Experimentally, unstrained AlAs (zincblende, F-43m) has a thermal conductivity of 0.8 W/(cm K), a thermal conductivity of 91 W/(m K) (298 K) and a thermal conductivity of 0.91 W/(cm K) (300 K).
Task: estimate the r2SCAN result for wurtzite AlAs in P63mc (+1.2% uniaxial strain along [0001]).
Answer: lowest optical phonon frequency at Γ (imaginary shown as negative) 78.21 cm⁻¹, direction-averaged lattice contribution to the thermal conductivity at 300 K 89.25 W/(m K), in-plane (⊥ c) lattice thermal conductivity at 300 K 89.67 W/(m K), lattice contribution to the c-axis thermal conductivity at 300 K 88.43 W/(m K) and isotropic average of the lattice thermal conductivity tensor at 300 K in the absence of isotopic disorder 89.25 W/(m K)

Q: What does MACE-MPA-0 (machine-learned potential) give for Hf$_{3}$NbN$_{4}$ in Pmmm, orthorhombic?
A: The lowest optical phonon frequency at Γ (imaginary shown as negative) is 54.79 cm⁻¹.